DFT results

## MgHgZnTe3 (Cm)
PBEsol results
m_e*: 0.07 mₑ

## Mg4ZrSnSi2N8 (P1), cell parameters taken from Mg4SnGeSi2N8
PBE results
m_e*: 0.37 mₑ

## YAlO3 (Imma), +1.5% [001] uniaxial strain
AM05 results
m_e*: 0.80 mₑ

## LaBiAl2O6 (R32)
WC results
m_e*: 0.30 mₑ